DFT results

* CrS2 (space group I-42d), (110) surface, 5.4 Å film: LDA density of states within about 0.2 eV of the Fermi level 0.627 states/eV per atom, spin polarisation near the Fermi level 71.92 %, largest spin moment on one atom 2.871 μB
* Fe2Ni (space group Cmme), (110) face, 4.6 Å film: r2SCAN density of states within about 0.2 eV of the Fermi level 0.828 states/eV per atom, spin polarisation near the Fermi level -64.08 %, largest spin moment on one atom 3.009 μB
* IrNiSi2 (space group Pmm2), (110) face, 4.5 Å film: LDA density of states within about 0.2 eV of the Fermi level 0.540 states/eV per atom
* Si3CGe2 (space group P3m1), (11-20) face, 7.3 Å film: AM05 density of states within about 0.2 eV of the Fermi level 0.226 states/eV per atom
* HfTaNbC3 (space group Imm2), (100) face, 9.5 Å film: r2SCAN density of states within about 0.2 eV of the Fermi level 0.301 states/eV per atom
* TiNbSi4 (space group F222), (110) face, 8.3 Å film: revPBE density of states within about 0.2 eV of the Fermi level 0.519 states/eV per atom
* C11b Cr2Al (space group I4/mmm): PBEsol density of states within about 0.2 eV of the Fermi level 0.857 states/eV per atom, mean Fermi velocity 2.731 10⁵ m/s
* Ag3Sb (space group Pmmn), (100) face, 4.9 Å film: r²SCAN+D4 density of states within about 0.2 eV of the Fermi level 0.154 states/eV per atom
* Ti2Cl3Br3 (space group R3), sheet, 2 layers: PBE+D3(BJ) density of states within about 0.2 eV of the Fermi level 0.725 states/eV per atom, spin polarisation near the Fermi level 99.99 %, largest spin moment on one atom 0.784 μB
* PtIn2 (space group Fm-3m), (111) face, 3.7 Å film: PBEsol density of states within about 0.2 eV of the Fermi level 0.696 states/eV per atom
* MgNSe3 (space group R-3), two-dimensional (2D) nanosheet, 2 layers: LDA density of states within about 0.2 eV of the Fermi level 0.182 states/eV per atom
* W3Mo2 (space group C2/m), (100) surface, 19.2 Å film: rev-vdW-DF2 density of states within about 0.2 eV of the Fermi level 0.669 states/eV per atom
* TiSi (space group Cmmm), (010) face, 16.5 Å film: PW91 density of states within about 0.2 eV of the Fermi level 0.637 states/eV per atom
* TaW2 (space group Fmmm), (001) face, 20.2 Å film: r2SCAN density of states within about 0.2 eV of the Fermi level 0.517 states/eV per atom
* ThWB4 (space group Cmmm), (010) surface, 4.8 Å film: r²SCAN+SOC density of states within about 0.2 eV of the Fermi level 0.814 states/eV per atom
* PdMg3 (space group Pm-3m), (111) face, 12.0 Å film: PBE (remark: doubtful) density of states within about 0.2 eV of the Fermi level 0.470 states/eV per atom
* RuCuBC (space group Amm2), (010) face, 3.5 Å film: rev-vdW-DF2 density of states within about 0.2 eV of the Fermi level 0.803 states/eV per atom
* Ni3Sn4 (space group C2/m), (110) surface, 11.4 Å film: PBEsol density of states within about 0.2 eV of the Fermi level 0.602 states/eV per atom
* PdSn4 (space group Ccce), (110) surface, 8.4 Å film: r2SCAN density of states within about 0.2 eV of the Fermi level 0.417 states/eV per atom
* HfTiSi4 (space group Amm2), (010) face, 7.2 Å film: PBEsol density of states within about 0.2 eV of the Fermi level 0.720 states/eV per atom
* MnSb (space group P6_3/mmc): PBEsol density of states within about 0.2 eV of the Fermi level 0.725 states/eV per atom, mean Fermi velocity 3.770 10⁵ m/s, spin polarisation near the Fermi level -23.06 %, largest spin moment on one atom 3.033 μB; vs experiment: ordered moment 3.3 μB (powder, for Mn, 293 K, form factor extrapolated to H = 0, neutron diffraction)
* TiVGeSi3 (space group C2), (100) face, 8.2 Å film: PBE density of states within about 0.2 eV of the Fermi level 0.632 states/eV per atom
* TiNbMo2 (space group Imm2), (010) face, 8.9 Å film: PBEsol density of states within about 0.2 eV of the Fermi level 1.113 states/eV per atom
* PtCdPb (space group F-43m), (110) face, 11.5 Å film: PBE density of states within about 0.2 eV of the Fermi level 0.505 states/eV per atom
* alpha-WP2: vdW-DF2 density of states within about 0.2 eV of the Fermi level 0.281 states/eV per atom
* Hf2Pd (space group I4/mmm), (100) surface, 8.2 Å film: PBEsol density of states within about 0.2 eV of the Fermi level 0.792 states/eV per atom
* Hf3ZrN4 (space group R-3m), (11-20) face, 4.8 Å film: LDA density of states within about 0.2 eV of the Fermi level 0.677 states/eV per atom
* fluorite-type Al2Cu (space group Fm-3m), (110) face, 4.1 Å film: LDA (remark: doubtful) density of states within about 0.2 eV of the Fermi level 0.415 states/eV per atom
* PdNiSi2 (space group Pmn2_1): PBE density of states within about 0.2 eV of the Fermi level 0.265 states/eV per atom
* AgCuNiSn, (110) thin film, about 9 Å thick, with Sb for the outermost Sn: r²SCAN+SOC density of states within about 0.2 eV of the Fermi level 0.408 states/eV per atom
* Co, (001) film, about 14 Å thick: PBE density of states within about 0.2 eV of the Fermi level 1.133 states/eV per atom, spin polarisation near the Fermi level -74.65 %, largest spin moment on one atom 1.808 μB
* bcc Fe (space group Im-3m): PBE density of states within about 0.2 eV of the Fermi level 0.927 states/eV per atom, mean Fermi velocity 4.240 10⁵ m/s, spin polarisation near the Fermi level 45.34 %, largest spin moment on one atom 2.130 μB; vs experiment: ordered moment 2.22 μB (bcc, for Fe, polarised neutron diffraction)